First-principles data

bismuth orthoborate (P2_1/c) (start: r²SCAN) was studied in G₀W₀@r2SCAN, where its minimum direct gap from r²SCAN-based G₀W₀ equals 5.14 eV and its r2SCAN-based G0W0 direct–fundamental gap difference equals 0.01 eV.